Computed values

Task: estimate the rev-vdW-DF2 result for solid Hf(mmp)2(OtBu)2 (molecular crystal, space group P212121, 4 formula units per primitive cell, an ordered model of a disordered crystal).
Answer: mean Hf-O bond length 2.120 Å, shortest intermolecular H-H contact 2.19 Å, shortest intermolecular C-H contact 2.82 Å and shortest intermolecular O-H contact 2.65 Å